Computed values

MACE-MPA-0 (machine-learned potential) run on Mg3CuNi2In3 in P-62m finished: VRH shear modulus G = 27.93 GPa, Young's modulus E in the Hill approximation = 73.63 GPa, elastic constant C11 = 113.1 GPa, elastic constant C12 = 45.10 GPa, elastic constant C13 = 55.66 GPa, elastic constant C33 = 76.12 GPa
HSE run on Sc2HfPd in P4/mmm finished: DOS within ~0.2 eV of EF = 0.886 states/eV per atom, mean magnitude of the group velocity on the Fermi surface = 3.444 10⁵ m/s
HSE run on CoIn2 in P4/mmm finished: DOS within ~0.2 eV of EF = 0.381 states/eV per atom, mean magnitude of the group velocity on the Fermi surface = 8.954 10⁵ m/s
HSE run on TaNi in P4/nmm, (001) biaxial strain, ε = -0.75% finished: wavenumber of the lowest-lying optical phonon at the Brillouin zone centre (negative if imaginary) = 146.1 cm^-1
vdW-DF-C09 run on Hf6NbCr2In3 in Cmmm (remark: doubtful: it includes the strain energy of another functional's geometry) finished: ΔE_mix vs. P4/mmm Hf2CrIn and P4/mmm Hf2NbIn = 17.56 meV per atom
WC run on Be4TeO3 in P-43m finished: DOS within ~0.4 eV of EF = 0.143 states/eV per atom
LDA run on ZnCd2SSe2 in P3m1 finished: V/N = 19.6 A^3/atom
r²SCAN run on In3AlN3P in P3m1 finished: DOS within ~0.2 eV of EF = 0.086 states/eV per atom
rMS-RPBEl run on CuAl2-type Ta2Ni, same cell size and shape as Ta2Si finished: DOS within ~0.2 eV of EF = 1.058 states/eV per atom
PET-MAD-S 1.6+D3(BJ) (machine-learned potential) run on MgZnCd2Te4 in Cm finished: heat of formation = -0.68 eV/atom
MS0 run on Fr2PIBr4 in I4mm finished: calculated min. direct gap = 2.770 eV
GGA-PBEsol run on Cd2Zn4S2TeSe3 in C2 finished: heat of formation = -0.61 eV/atom
GGA-PBEsol run on LaYO2 in R-3m, pressure: 1.5 GPa finished: wavenumber of the lowest-lying optical phonon at the Brillouin zone centre (negative if imaginary) = 93.26 cm^-1
vdW-DF2 run on L12 TiIr3 in Pm-3m, pressure: 20 GPa (remark: without LO-TO splitting) finished: highest Γ-point phonon frequency = 215 cm^-1
HSE12 run on Mn4HgSTe4 in R3m (remark: not the ground state) finished: maximum site-projected spin moment = 4.726 μB
HSE run on ZnTiIrGa in F-43m, same cell size and shape as MgTiIrGa finished: calculated min. direct gap = 1.051 eV